Crystal; Symmetry; Functional; Volume by a learned potential, on a structure that it relaxed and DFT didn't [Å³ per atom]; Formation energy by a learned potential, on a structure that it relaxed and DFT didn't [eV per atom]; Energy above rivals by a learned potential, on a structure that it relaxed and DFT didn't [meV per atom]
LaYNiAl₄Si₂; #107; a learned potential, on a structure that the potential relaxed and DFT didn't; 18.60; -0.621; 36